rev-vdW-DF2 gives the reaction CH3CC* → CH3C* + C* on Al-terminated γ-TiAl(110) a r‡(C–C), breaking bond of 2.10 Å, an imaginary frequency of the transition state (magnitude, rigid slab) of 410 cm-1, a Bader charge on the adsorbate in the transition state (net) of -3.27 e and a ΔE_ZPE‡ for the forward reaction of -0.07 eV.
rev-vdW-DF2 predicts that the fragmentation of adsorbed CH₂CH into CH₂ and CH adspecies on Si-terminated Mo₅Si₃(110) has a r‡(C–C), breaking bond of 1.98 Å, an imaginary frequency of the transition state (magnitude, rigid slab) of 426 cm-1, a Bader charge on the adsorbate in the transition state (net) of -1.70 e and a ΔE_ZPE‡ for the forward reaction of -0.08 eV.